Simulation summary

Compound & Space group & Case & Method & Remark & Result \\
\hline
MgRhSi2 & Cmcm & (010) surface, 4.5 Å film & HSE12s & - & computed band gap E$_{g}$ 0.0 eV \\
indium gold bismuth antimonide (In$_{4}$Au$_{8}$Bi$_{3}$Sb) & Fmm2 & - & r²SCAN & - & mean atomic volume 24 Å^3/atom \\
Ge$_{6}$Si$_{5}$C & Pmm2 & In incorporated on the Si sublattice (In$_{Si}$) (site 2 of 5), 1/20 substitution & r2SCAN+SOC & doubtful: it includes the strain energy of another functional's geometry & energy of substitution -0.1 eV \\
gallium aluminum phosphide (Ga$_{2}$AlP$_{3}$) & P3m1 & Zn incorporated on the Al sublattice (Zn$_{Al}$) (site 1 of 2), 1/8 substitution & GGA-PBEsol & - & unit cell dimension a 3.846 Å; c lattice constant 18.89 Å; mean dopant-site bond length (CN = 4) 2.346 Å; relative change in mean atomic volume -0.224 % \\
Li$_{8}$N$_{2}$Te & I4$_{1}$md & Cl incorporated on the Te sublattice (Cl$_{Te}$), 1/4 substitution & WC & doubtful: the moment doesn't fit the electron count, so bands are partly filled on this k-mesh & computed max. energy gap near E$_{F}$ 1.313 eV; computed occupied-unoccupied gap 0.000 eV \\
Zn6S5Se & C222 & - & r2SCAN+D3(BJ)-ATM & - & formation energy per atom -1.0 eV per atom \\
ordered In$_{0.375}$Ga$_{0.125}$Al$_{0.5}$N & Pm & neutral Al vacancy (V$_{Al}$) (site 3 of 4), 32 atoms per supercell & GGA-PBEsol & doubtful: the moment doesn't fit the electron count, so bands are partly filled on this k-mesh & computed max. energy gap near E$_{F}$ 0.739 eV; computed occupied-unoccupied gap 0.000 eV \\
intermetallic MgScCu$_{2}$ & - & slab model of the (10$\bar{1}$0) surface, approximately 11 Å thick, indexed in the ordered unit cell, with Ag on the outermost Cu sites & HISS+SOC & - & computed band gap E$_{g}$ 0.0 eV \\
intermetallic TiIr$_{2}$ & Cmmm & - & TM & - & mean atomic volume 14 Å^3/atom \\
ruthenium selenide (RuSe$_{2}$) & C2/m & free-standing 2D crystal, 1-layer slab & PET-OMat-S (machine-learned potential) & doubtful: it includes the strain energy of another functional's geometry & formation energy per atom -0.3 eV per atom \\
ordered Hg$_{0.4}$Zn$_{0.6}$S$_{0.8}$Se$_{0.2}$ & I$\bar{4}$m2 & (100) surface, film 3.9 angstroms in thickness & HSE & - & ionization energy 6.2 eV \\
intermetallic SrAg$_{3}$Ga & I4mm & neutral Ga vacancy (V$_{Ga}$), 25 atoms per supercell & HSE & - & DOS within ~0.4 eV of E$_{F}$ 0.324 states/eV per atom \\
cadmium tin zinc oxide (CdSnZnO$_{3}$) & P2$_{1}$/m & (010) surface, film 4.4 angstroms in thickness & HISS & - & electron affinity χ 3.3 eV \\
intermetallic Mg$_{7}$In & Fm$\bar{3}$m & neutral In vacancy (V$_{In}$), 64 atoms per supercell & r²SCAN & doubtful & DOS within ~0.4 eV of E$_{F}$ 0.377 states/eV per atom \\
ordered In$_{0.5}$Ga$_{0.5}$Sb & C222 & Cd incorporated on the In sublattice (Cd$_{In}$), 1/8 substitution & r²SCAN & - & energy of substitution 0.1 eV \\
Li$_{2}$CN$_{2}$ & I4/mmm & (100) surface, film 7.3 angstroms in thickness & r²SCAN & - & ionization energy 5.1 eV \\
TlGeSbBr6 & P312 & (11-20) surface, 10.7 Å film & GGA-PBEsol & - & ionization energy 6.1 eV \\
Fr4ClBr3 & Pm-3m & S substituting for Br, 1 in 12 & HSE & - & unit cell dimension a 7.422 Å; mean dopant-site bond length (CN = 6) 3.681 Å; relative change in mean atomic volume -0.394 % \\
Sb$_{6}$SeTe$_{8}$ & C2/m & free-standing 2D crystal, 1-layer slab & r2SCAN+D3(BJ) & - & hole effective mass (harmonic mean over directions) 0.233 m_e \\
Fe3Co4NiB4 & Cmm2 & - & GGA-PBEsol & - & DOS within ~0.4 eV of E$_{F}$ 0.893 states/eV per atom; electron spin polarization in an energy window around E$_{F}$ -34.20 %; maximum local spin moment 1.861 Bohr magnetons \\
intermetallic Co$_{2}$NiCu$_{2}$ & R$\bar{3}$m & (10$\bar{1}$1) surface, film 4.3 angstroms in thickness & r²SCAN & - & work function 4.5 eV \\
ordered La$_{2}$TiN$_{2}$Te$_{0.5}$S$_{1.5}$ & Amm2 & - & r²SCAN & - & computed band gap E$_{g}$ 0.7 eV \\
intermetallic YbZnSn & - & slab model of the (11$\bar{2}$0) surface, t ≈ 9 Å, outermost Sn atoms replaced with In & r²SCAN & doubtful & DOS within ~0.2 eV of E$_{F}$ 1.706 states/eV per atom \\
tantalum tungsten molybdenum phosphide (TaWMoP$_{3}$) & R3 & Cr incorporated on the W sublattice (Cr$_{W}$), 1/4 substitution & HSE & - & DOS within ~0.4 eV of E$_{F}$ 0.379 states/eV per atom \\
MgZn$_{2}$SSe$_{2}$ & Imm2 & (100) surface, film 9.9 angstroms in thickness & HSE12 & - & computed smallest direct gap 3.524 eV \\
barium cadmium antimonide (Ba$_{2}$CdSb$_{2}$) & Ibam & Li incorporated on the Cd sublattice (Li$_{Cd}$), 25% Li substitution & LDA & - & computed max. energy gap near E$_{F}$ 0.367 eV; computed occupied-unoccupied gap 0.000 eV \\
intermetallic YAgAl & P$\bar{6}$m2 & (11$\bar{2}$0) surface, film 9.1 angstroms in thickness & r2SCAN+D3(BJ)-ATM & doubtful: the cells may differ in a second way, such as a distortion that only some of them made, so their differences needn't come from the stated change & DOS within ~0.2 eV of E$_{F}$ 0.786 states/eV per atom \\
intermetallic Rh$_{3}$Cu & C2/m & neutral interstitial O atom (O$_{i}$), 32 atoms per supercell & HSE12s & - & DOS within ~0.4 eV of E$_{F}$ 0.712 states/eV per atom \\
yttrium platinum arsenide (YPtAs) & P6$_{3}$/mmc & Ca incorporated on the Y sublattice (Ca$_{Y}$) (site 2 of 2), 25% Ca substitution & LDA & - & DOS within ~0.4 eV of E$_{F}$ 0.337 states/eV per atom \\
Y4Nb2Ir8GaSi5 & C2 & close pair & PET-OMat-S (machine-learned potential) & - & pairwise interaction energy ΔE$_{int}$ (positive = repulsive) 0.055 eV \\
V4Mo5 & C2/m & - & r²SCAN & - & formation energy per atom -0.1 eV per atom \\
RbMgBO$_{3}$ & P2$_{1}$3 & - & HSE & - & computed max. energy gap near E$_{F}$ 6.147 eV; computed occupied-unoccupied gap 6.147 eV \\